Formula  Symmetry  System  Method  Remark  Result
ScGa3Al2N6  R3  neutral V(Al) (site 1 of 2), 48-atom cell  r2SCAN50  doubtful  computed widest gap near the Fermi level 3.721 eV
rhombohedral BiAlO3  R3c  P substituting for Al, 1 in 8  DFT-HSE06  -  computed widest gap near the Fermi level 2.795 eV; computed gap between filled and empty levels 2.795 eV